CdMgTe2 in R3m was studied in SevenNet-l3i5 (machine-learned potential) (remark: without LO-TO splitting), where its highest zone-center phonon frequency equals 233 cm-1.